DFT results

Compound	Space group	Method	Formation energy [eV per atom]
Y12Cu6Bi	Im-3	DFT-r2SCAN	-0.3
cesium lithium plutonium bromide (Cs<sub>3</sub>Li<sub>2</sub>PuBr<sub>9</sub>)	P-3m1	r2SCAN+rVV10	-1.9